{"compound": "monoclinic Na2NpO3", "space_group": "C2/m", "method": "r2SCAN meta-GGA", "formation enthalpy [eV atom⁻¹]": -2.67}
{"compound": "orthorhombic UTiF6", "space_group": "Immm", "method": "r2SCAN+U", "minimum Ti–F interatomic distance [angstrom]": 1.97, "minimum U–F interatomic distance [angstrom]": 2.31}
{"compound": "Sc2PtSe", "space_group": "Cmcm", "method": "r2SCAN meta-GGA", "volume [Å³ per atom]": 19.8}
{"compound": "anorpiment (arsenic(III) sulfide)", "method": "r2SCAN with spin–orbit coupling", "r²SCAN bandgap including SOC [eV]": 2.05, "lab value": "As2S3 (amorphous): optical gap 2.35 eV"}